DFT results

interstitial H near the interface of Al2O3 on cation-terminated In0.5Ga0.5As(001), 7.3 Å into the In0.5Ga0.5As from interface 1, the upper cation-terminated (001) face of In0.5Ga0.5As against Al2O3, bonded to 1 As at charge +1, bonded to 1 Ga at charge -1
functional: TASK
remark: one site in one model; one charge is only metastable; the same calculation in HSE06 missed its lab check
transition level above valence band of In0.5Ga0.5As (+1/0): 1.02 eV

an As vacancy near the interface of pseudomorphic In0.5Ga0.5As on InP(001), 0.8 Å into the In0.5Ga0.5As from interface 1
functional: HISS
remark: one site in one model; a metastable level in HSE06; the same calculation in HSE06 missed its lab check
transition level above valence band of In0.5Ga0.5As (+3/+2): 0.13 eV